Crystal & Symmetry & Case & Method & Theoretical density [g/cc] & Cohesive energy (E_coh) [eV per atom] & Electronic DOS g(E_F) [per eV per atom] & experiment \\
\hline
hexagonal chromium nitride & P63/mmc & non-spin-polarized & PBE & 6.76 & 5.01 & 1.12 & CrN (B1, Fm-3m): density = 6.1 g/cm³ (X-ray density); CrN (NaCl type, Fm-3m): cohesive energy = 5.14 eV per atom \\